Calculated properties

HSE06 ΔSCF on r2SCAN+rVV10 geometries run on amorphous Al₂O₃ bearing 7.2 fluorine atoms per square nanometer, surface Al atom (bonded to F and 4 O, and to F of the adsorbate; 3.3 Å below the adsorbate-free surface's top heavy atom) beside intact adsorbed BF3, coverage 0.90 per nm² (remark: its lab check passed, but had no case like this; one small patch, and a learned potential made the glass; the surface is metastable, as it has a lower form; a bond of the surface opens) finished: EB(Al 2p3/2) − EB(substrate Al 2p3/2) = 0.36 eV